First-principles data

calcium lutetium aluminum oxide CaLuAl3O7 [No. 4]
functional: r²SCAN
electron eff. mass (2° off the (100) normal): 0.51 m_0
conduction-band effective mass normal to that direction: 0.44 m_0

Ca2BiMnO6 [P21/m]
functional: r²SCAN+U
conduction-band effective mass along b: 0.56 m_0
electron m* at 2° relative to the a–b plane normal: 3.1 m_0
conduction-band effective mass at 2° from the a axis: 13 m_0

C10H10BCl3CuF4N2S2 [No. 2]
functional: r²SCAN+rVV10
electron effective mass along an axis tilted 9 degrees from [110]: 21 m_0

KVO2(SeO4)·3H2O [P21]
functional: r²SCAN
electron m* (∥ a): 1.4 m_0
conduction-band effective mass along b: 18 m_0
conduction-band effective mass normal to the (001) plane: 31 m_0

cesium cerium iron oxide Cs2CeFe2O6 [No. 166]
functional: r²SCAN+U
me* in the ab plane: 31 m_0
electron effective mass me* along the c direction: 20 m_0

SnClF [No. 62]
functional: r²SCAN+rVV10
electron m* (∥ a): 0.51 m_0
conduction-band effective mass along b: 0.52 m_0
electron effective mass me* along the c direction: 0.87 m_0

rubidium uranium niobium oxide RbUNbO6 [No. 74]
functional: r²SCAN
conduction-band effective mass along b: 8.9 m_0

AgBiMo2O8 [I-4]
functional: r²SCAN
me* in the ab plane: 1.2 m_0
electron effective mass me* along the c direction: 48 m_0

rubidium lithium strontium chloride RbLiSrCl4 [No. 11]
functional: r²SCAN+rVV10
conduction-band effective mass along b: 0.42 m_0
electron effective mass in a direction tilted 2 degrees from the c axis: 0.43 m_0
electron eff. mass (2° off the (100) normal): 0.54 m_0

lanthanum yttrium iridium oxide LaYIrO6 [No. 163]
functional: r²SCAN
me* in the ab plane: 1.5 m_0
electron effective mass me* along the c direction: 1.5 m_0

Na6MnTe4 [P63mc]
functional: r²SCAN+rVV10
me* in the ab plane: 0.41 m_0
electron effective mass me* along the c direction: 0.35 m_0

cesium potassium thallium bromide Cs3K2TlBr6 [No. 12]
functional: r²SCAN+rVV10
conduction-band effective mass along b: 0.41 m_0
electron effective mass me* along the c direction: 0.66 m_0
conduction-band effective mass along the bc-plane normal: 17 m_0

K2BaHgSb2 [Pmc21]
functional: r²SCAN+rVV10
electron m* (∥ a): 0.067 m_0
electron effective mass me* along the c direction: 0.11 m_0
conduction-band effective mass along b: 0.17 m_0

strontium silver rhodium fluoride SrAgRhF6 [No. 149]
functional: r²SCAN
me* in the ab plane: 8.6 m_0
electron effective mass me* along the c direction: 7.7 m_0

Tl2UO2S2 [No. 12]
functional: r²SCAN+rVV10
conduction-band effective mass along b: 2.8 m_0
electron effective mass me* along the c direction: 11 m_0

C12H18CdN10O10P2 [No. 2]
functional: r²SCAN+rVV10
electron eff. mass (25° off the (100) normal): 5.1 m_0
conduction-band effective mass at 15° to the b direction: 10 m_0

C12H17NO3S [P-1]
functional: r²SCAN+rVV10
electron effective mass along an axis tilted 8 degrees from [1−10]: 10 m_0
electron effective mass along an axis tilted 19 degrees from [10−1]: 11 m_0

CoSb2O3Cl2 [No. 2]
functional: r²SCAN+U+rVV10
electron effective mass along an axis tilted 17 degrees from [10−1]: 0.41 m_0
electron effective mass along an axis tilted 7 degrees from [101]: 0.92 m_0
me* at 2° from the (010) plane normal: 10 m_0

C28H32N6 [P-1]
functional: r²SCAN+rVV10
conduction-band effective mass at 6° from the a axis: 5.3 m_0
electron m* at 5° relative to the a–b plane normal: 8.1 m_0
me* at 14° from the (010) plane normal: 13 m_0

Ac2GeMoO8 [No. 82]
functional: r²SCAN
me* in the ab plane: 3.4 m_0
electron effective mass me* along the c direction: 47 m_0

GaPO4 [No. 148]
functional: r²SCAN
me* in the ab plane: 0.67 m_0
electron effective mass me* along the c direction: 0.63 m_0

silver copper ruthenium fluoride AgCu2RuF8 [No. 2]
functional: r²SCAN
electron effective mass along an axis tilted 24 degrees from [11−1]: 1.3 m_0
electron effective mass along an axis tilted 16 degrees from [1−10]: 3.6 m_0
electron effective mass along an axis tilted 10 degrees from [011]: 7.5 m_0

RbMnPuBr6 [P-31c]
functional: r²SCAN+U+rVV10
me* in the ab plane: 23 m_0

lead tin telluride PbSnTe2 [No. 123]
functional: r²SCAN+rVV10
me* in the ab plane: 0.15 m_0
electron effective mass me* along the c direction: 0.20 m_0